First-principles data

Formula  Symmetry  Case  Method  Result
Ga2AlNP2  Imm2, orthorhombic  pressure: 2 GPa  AM05  volume 17 Å³ per atom
SrNiSnGe2  I4mm  -  MACE-MPA-0 (machine-learned potential)  bulk modulus 69 GPa